First-principles data

When the (001) surface of Sc2NO (C2/c) (11.1 Å film) is calculated with r2SCAN, the mean nearest-neighbor separation is 2.176 angstrom, the extent of the slab's atomic coordinates along the surface normal is 8.970 angstrom and the minimum nearest-neighbour distance is 2.124 angstrom.
When CuAg<sub>3</sub>TiTe<sub>4</sub> (I222, No. 23) is calculated with HSE06, the ΔE<sub>f</sub> is -0.42 eV per atom.
We ran r2SCAN on Zn substituting for Al (ZnAl) (site 1 of 4) in NiCu<sub>3</sub>Al<sub>2</sub> (P3m1, No. 156) (Zn doping level: 25%) (remark: doubtful: the cells may be in different spin or electronic states, so their differences needn't come from the stated change) and found that its density of states N(E) averaged over approximately E<sub>F</sub> ± 0.4 eV is 0.466 states/eV per atom and its total spin moment per cell is 0.358 μB.
We ran MACE-MPA-0 (machine-learned potential) on LiSr4Ta3O12 (Im-3m) and found that its longitudinal wave speed c<sub>L</sub> in a polycrystal is 5.831 km/s, its polycrystalline shear wave velocity is 3.376 km/s and its elastic-constant Debye temperature T<sub>D</sub> is 469.4 K.
We ran r2SCAN+rVV10 on a (110) slab of CrGeO<sub>4</sub> (I4<sub>1</sub>md, No. 109) (slab thickness = 4.4 Å) and found that its E<sub>vac</sub> − E<sub>CBM</sub> is 6.57 eV.
We ran SevenNet-l3i5 (machine-learned potential) on Si substituting for P (SiP) (site 4 of 6) in In<sub>6</sub>AlP<sub>6</sub>As (P1, No. 1) (1 out of 12) and found that its substitution energy is 1.44 eV.
When Cu substituting for Co (Cu<sub>Co</sub>) in SrVCoP<sub>2</sub> (I-4m2, No. 119) (1 out of 5) is calculated with r2SCAN, the substitution energy is 0.16 eV.
We ran PBEsol+SOC on a (100) slab of NpNi<sub>2</sub>Ge<sub>2</sub> (I4/mmm, No. 139) (slab thickness = 8.0 Å) (remark: not the ground state) and found that its electron work function is 4.10 eV.
We ran r2SCAN on SrOs<sub>2</sub>O<sub>6</sub> (P-31m, No. 162) and found that its V/N is 14.0 Å3/atom.
When ZrTi<sub>2</sub>SnSe<sub>8</sub> (P2, No. 3) is calculated with rev-vdW-DF2, the ΔE<sub>f</sub> is -0.95 eV per atom.
When a (111) slab of Sc<sub>2</sub>CrH<sub>6</sub> (Fm-3m, No. 225) (slab thickness = 7.5 Å) is calculated with HSE06, the E<sub>vac</sub> − E<sub>CBM</sub> is 1.84 eV.
When Ti2W2AlC3 (P-6m2) is calculated with PBEsol, the ΔE<sub>f</sub> is -0.42 eV per atom.
When YCd7Se8 (Fmm2) (close pair) is calculated with HSE06, the density of states N(E) averaged over approximately E<sub>F</sub> ± 0.4 eV is 0.134 states/eV per atom.
We ran HSE06 on Ti substituting for Sc (TiSc) in ScZrRh<sub>2</sub> (P4/mmm, No. 123) (1 out of 8) and found that its substitution energy is 0.92 eV.
When Ge substituting for S (GeS) in zinc-blende beryllium monosulfide (F-43m, No. 216) (1 out of 27) is calculated with r2SCAN+rVV10, the substitution energy is 6.06 eV.
When a (110) slab of ScTiO (P4/nmm, No. 129) (slab thickness = 8.9 Å) is calculated with r2SCAN, the mean nearest-neighbor separation is 2.144 angstrom, the extent of the slab's atomic coordinates along the surface normal is 6.725 angstrom and the minimum nearest-neighbour distance is 2.070 angstrom.